DFT results

[DFT-HSE06] orthorhombic La2SiP2O2 [Ibam]: computed E_g = 1.51 eV
[DFT-HSE06] cubic PtSiS [P2_13]: computed E_g = 1.97 eV
[DD-r²SCANH with spin-orbit coupling] Tl2SeO3 [P-3]: computed E_g = 3.64 eV
[DFT-HSE06] hexagonal BeLi6O4 [P6_3mc]: computed E_g = 6.79 eV
[DFT-HSE06] trigonal HfGe2N4 [P-3m1]: computed E_g = 2.43 eV
[DFT-HSE06] monoclinic ThTeSe2 [P2_1/m]: computed E_g = 1.09 eV
[r²SCAN+rVV10] Na4Li2WNiAs4 [I222]: computed E_g = 0.30 eV
[DFT-HSE06] tetragonal InTlS2 [I4cm]: computed E_g = 1.48 eV; vs lab value: InTlS2 (C2/c): band gap = 2.2 eV (indirect)